Computed values

At the RPA@r²SCAN level, Al<sub>2</sub>B<sub>2</sub>AsP<sub>3</sub> (space group Pm) shows an alloy formation enthalpy from the Pmn21 parent compounds AlBP<sub>2</sub> and AlBAs<sub>2</sub> of -20.59 meV atom⁻¹.